Simulation summary

With PBE0, we obtain for the vacancy–H complex (v_La–Hᵢ) in A-type La₂O₃ (remark: the host may rearrange around v_La–H_i(0)) a (2-/0) CTL above the VBM of 1.82 eV. Calculations on an interstitial Ta atom in bixbyite In₂O₃ [Ia3̄] with r2SCAN with HSE06 band edges (remark: further charges may be stable) yield a no. of unpaired electrons for defect charge +5 of 0.00 and a no. of unpaired electrons for defect charge +4 of 1.